Computed values

Formula  Case  Theory  Remark  Calculated mean energy of the minority-spin impurity band in the gap (above the valence band edge) [eV]  Calculated bottom of the minority-spin impurity band in the gap (above the valence band edge) [eV]  Calculated top of the minority-spin impurity band in the gap (above the valence band edge) [eV]  Filling of the minority-spin impurity band in the gap [%]  Share on N of the minority-spin impurity band in the gap [%]  Share on N's neighbors of the minority-spin impurity band in the gap [%]
2H-WSe2 (space group P63/mmc) with N replacing 1.56% of the Se atoms (5.0×10²⁰ cm⁻³)  bulk layered material, ordered neutral dopants, lattice constants fixed at pristine r2SCAN+rVV10 values, SOC neglected  LAK on r2SCAN+rVV10 geometries  not checked against measurements; its carriers are neither clearly free nor bound; the valence band edge is ill-defined  0.15  0.09  0.25  6  12  14